Computed values

DFT-HSE06 gives triclinic K$_{2}$InBiIBr$_{5}$ (space group #1) a mean I–neighbor distance (4 nearest neighbors) of 3.430 Å.